compound & symmetry & case & method & result \\
\hline
H$_6$SrTi$_2$ & R$\bar{3}$m & - & r²SCAN & theoretical band gap E$_g$ 0.00 eV \\
O$_8$V$_4$Y & P2$_1$/c & - & r²SCAN & magnetic moment per atom 0.54 μB per atom \\
O$_5$Ru$_2$Zn$_2$ & P1 & - & r²SCAN & maximum magnetic moment on an individual atom 1.01 μ_B; J$_s$ 0.03 T; modulus of the electron spin polarization P(E$_F$) 10 % \\
GaMgN$_8$Ti$_6$ & P4mm & NSP calculation & r²SCAN & cell volume per atom 9.5 A^3/atom \\
O$_5$SiSnZn & P2$_1$/c & - & r²SCAN+rVV10 & ΔE$_f$ -2.26 eV atom⁻¹ \\
Sc3MoN5 & R-3m & - & r²SCAN & theoretical density 4.63 g/cm^3; energy above the lowest-energy combination of other phases 96 meV atom⁻¹; atomization energy per atom 6.14 eV atom⁻¹ \\
AuFe$_3$Pd$_4$ & P4/mmm & - & r²SCAN & theoretical density 11.41 g/cm^3; energy above the lowest-energy combination of other phases 23 meV atom⁻¹; atomization energy per atom 4.35 eV atom⁻¹; total DOS at the Fermi energy 0.62 per eV per atom \\
F$_7$MoSe & P$\bar{1}$ & - & r²SCAN+U+rVV10 & ΔE$_f$ -2.19 eV atom⁻¹ \\